InGaZnO4 (amorphous, low density, 4.75 g/cm³), O atom (bonded to 1 In, 1 Ga and 2 Zn; 3.96 Å from the defect) at interstitial H (charge -1; as a hydroxyl; nearest metals Ga at 2.5 Å, Zn at 2.7 Å, In at 2.8 Å, In at 3.1 Å and In at 3.1 Å); LAK on r²SCAN geometries (remark: such values missed their lab check; a learned potential made the glass; metals trap two of the electrons, and in HSE06 such forms are almost never as stable as charge +1; includes a lasting rearrangement of the glass); ¹⁷O quadrupolar coupling constant C_Q 3.22 MHz
monoclinic ZrO2, space group P21/c, doped with scandium (6.25% of cation sites) and containing 1.56% compensating oxygen vacancies, epitaxially strained to the (111) plane of the polar phase at +2% biaxial strain, in its own lowest-energy orientation, single Zr30Sc2O63 SQS; r²SCAN+rVV10 (remark: not checked against measurements); minimum pseudocubic lattice parameter 4.980 angstrom; intermediate edge length of the pseudocubic cell 5.132 angstrom; length of the longest pseudocubic cell edge 5.338 angstrom
amorphous In2O3, In atom (neighbours O at 2.09, 2.14, 2.19, 2.19 and 2.64 Å; H at 1.85 Å; nearest metal In at 3.12 Å; 1.85 Å from the defect) at an O vacancy holding one H (charge +1; as H on metal; the missing O was bonded to 3 In; nearest metals In at 1.6 Å, In at 2.2 Å, In at 2.4 Å, In at 3.1 Å and In at 3.8 Å); r²SCAN ΔSCF (remark: not checked against measurements; a learned potential made the glass; includes a lasting rearrangement of the glass; without the cell's charged background, about 0.2 eV higher per unit of positive charge); core-electron binding energy shift ΔCEBE of In 3d from the In mean in the defect-free film 0.23 eV
amorphous HfO2 with 6.7 OH per nm², reaction Si(nBu)(OH)3 → C4H11O3Si* + H* (by O-H scission; Si(nBu)(OH)3 = butyltrihydroxysilane), 1.19 nm² cell; optB88-vdW//r²SCAN+rVV10 (remark: not checked against measurements; one patch of a glass that a learned potential made; other bonds change too; the product is barely a minimum); reaction energy with the products still adsorbed, referenced to the separated reactants -1.64 eV
molybdenum at the (10-12)[1-210] symmetric tilt grain boundary in hcp ruthenium, on the Ru site under the strongest compression, 1 solute/0.69 nm²; r2SCAN (remark: this method missed its lab check); E_seg relative to a substitutional site in bulk Ru (negative if bound) -0.02 eV
AlH2(N(CH3)2) adsorption on Al/Ni-terminated NiAl(110); r²SCAN+rVV10//rev-vdW-DF2 (remark: the same calculation in rev-vdW-DF2 missed its lab check); Ead (negative = bound) -2.78 eV; E_f (vs. Al(s), CH4(g), NH3(g), H2(g)) -0.03 eV
amorphous SiO2 with 4.1 OH per 100 Å² of surface, reaction O-[C4H12NSi]* + Hf(OiPr)4 → O-Hf(OiPr)3* + [C4H12NSi]OiPr (Hf(OiPr)4 = tetraisopropoxohafnium) at a full inhibitor layer of bis(dimethylamino)dimethylsilane (bound by SiMe2(NMe2)2 + H* → SiC4H12N* + C2H7N; 2.1 per nm²), less one molecule per cell,, 10 Pa gas pressure, 1.45 nm² cell; transition-state theory on r²SCAN+rVV10 (remark: not checked against measurements; an unconfirmed saddle; crowded by its periodic images; one patch of a glass that a learned potential made; the reference layer relaxed to a lower form; the slab has a lower form; with estimated vibrations); log10 of net reaction events per site per second at 150 °C, disregarding competing reactions -9.8; log10 of net reaction events per site per second at 250 °C, disregarding competing reactions -8.8; log10 of net reaction events per site per second at 350 °C, disregarding competing reactions -8.1
Si-terminated NiSi2(111) surface with one Si atom at 4.6 Å depth replaced by W, structural relaxation displaces tungsten from the site; r²SCAN+rVV10 on rescaled rev-vdW-DF2 geometries (remark: the same calculation in rev-vdW-DF2 missed its lab check on pure metals); W-for-Si substitution energy vs. solid tungsten and silicon 1.82 eV